Computed values

undercoordinated Si site (three C neighbors, one dangling bond) to which O has been added near the boundary between SiO2 and the polar planes of 4H-SiC, interface 1 (SiO2 on the silicon face, (0001), of 4H-SiC), 0.8 Å into the 4H-SiC
functional: HSE06 hybrid DFT
remark: one site in one model; a metastable level; a lower structure may be missing; the passivant also bonds to other atoms; this method missed its lab check
ε(0/-1) − E_VBM, 4H-SiC: 0.38 eV